Computed values

bare MgO (100) substrate, surface Mg atom (bonded to 5 O, and to Cl of the adsorbate; 0.1 Å above the adsorbate-free surface's top heavy atom; one of 4 alike) beside intact adsorbed TaCl5, surface concentration Γ = 0.71 nm⁻²; PBEsol ΔSCF on r2SCAN+rVV10 geometries (remark: its lab check passed, but had no case like this; a bond of the surface opens); core-level Mg 2p3/2 binding-energy shift (relative to the substrate's own line) 0.80 eV